DFT results

With the study of adsorption in HSE06+D4 (starting from r2SCAN's structures), we obtain for the La$_{3}$B$_{6}$C$_{2}$N (001) surface in C2/m, monoclinic an adsorption energy of O by HSE06+D4 of -2.046 eV.
With r2SCAN+rVV10, we obtain for Na$_{2}$CdS$_{2}$ in Ibam, orthorhombic an energy of formation of -1.07 eV/atom.